Calculated properties

In$_2$Te$_5$ (C2/m, monoclinic), +2.25% [010] uniaxial strain, lateral dimensions fixed by rVV10 => ΔE vs. the undeformed cell 2.988 meV per atom, axial stress under uniaxial loading (tensile positive) 1.171 GPa
SrPbSO$_6$ (P312, trigonal) by PET-MAD-S 1.6 (machine-learned potential) => atomic volume 13.4 Å3/atom
wurtzite CdS (P6$_3$mc, hexagonal), under uniaxial strain of +2% in the [0001] direction by r2SCAN => ⟨ε$_⊥$⟩ -0.647 %
ScHf$_2$N$_3$ (Immm, orthorhombic) by PBEsol => intrinsic resistivity at 300 K 10.3 micro-ohm cm
AgMnO2 (C2/m) by HISS (remark: not the ground state) => atomic volume 12.6 Å3/atom
WAlSeS3 (Amm2) by SOGGA (remark: doubtful: the cells may differ in a second way, such as a distortion that only some of them made, so their differences needn't come from the stated change) => DOS within ~0.4 eV of E$_F$ 0.382 states/eV per atom
W$_2$MnRu (Fm$\bar{3}$m, cubic) by PBEsol => atomic volume 14.0 Å3/atom
KBa$_2$BiO (P4/mmm, tetragonal), using the KBa$_2$SbO cell parameters by HSE06 => theoretical lowest direct band-gap energy E$_{dir}$ 0.721 eV